When Nb2Mn3Ge (R-3m) is calculated with PBEsol+SOC, the DOS within ~0.2 eV of EF is 0.976 states/eV per atom, the largest local spin magnetic moment μ_spin is 1.251 Bohr magnetons and the maximum absolute m_orb over all atomic sites is 0.003 Bohr magnetons. We ran HSE06 hybrid DFT on NbCu3 (P4/nmm) (remark: doubtful) and found that its DOS within ~0.2 eV of EF is 0.340 states/eV per atom.